Calculated properties

## Mg3Cu2Ga3 (Cmcm)
r²SCAN results
small-sphere absorption in water over the 400–700 nm range: 12 μm²/μm³
small-sphere absorption in water over the 700–1350 nm range: 2.9 μm²/μm³

## SrMgGe (P4/nmm)
r²SCAN results
small-sphere absorption in water over the 400–700 nm range: 9.2 μm²/μm³
small-sphere absorption in water over the 700–1350 nm range: 1.2 μm²/μm³

## Mg4NiPt2 (R-3m)
r²SCAN results
small-sphere absorption in water over the 400–700 nm range: 21 μm²/μm³
small-sphere absorption in water over the 700–1350 nm range: 4.2 μm²/μm³

## Y2Zn2Te (P-6m2)
r²SCAN results
small-sphere absorption in water over the 400–700 nm range: 16 μm²/μm³
small-sphere absorption in water over the 700–1350 nm range: 12 μm²/μm³

## Y2PtAl (P21/m)
r²SCAN results
small-sphere absorption in water over the 400–700 nm range: 28 μm²/μm³
small-sphere absorption in water over the 700–1350 nm range: 5.8 μm²/μm³

## NbSiTe (P4/nmm)
r²SCAN+rVV10 results
small-sphere absorption in water over the 400–700 nm range: 9.4 μm²/μm³
small-sphere absorption in water over the 700–1350 nm range: 7.1 μm²/μm³

## LaCoNiSi2 (I-4m2)
r²SCAN results
small-sphere absorption in water over the 400–700 nm range: 17 μm²/μm³
small-sphere absorption in water over the 700–1350 nm range: 8.8 μm²/μm³

## Ni3Zn (Cmmm)
r²SCAN results
small-sphere absorption in water over the 400–700 nm range: 19 μm²/μm³
small-sphere absorption in water over the 700–1350 nm range: 3.9 μm²/μm³